Computed values

With optB88-vdW, we obtain for Mo2TeS3 (Cm) (remark: doubtful) an electron effective mass m* of 0.58 m_e.

With DFT (PBE), we obtain for Fe4CoGeC2 (I4/mcm) a cell volume per atom of 9.7 Å³ per atom.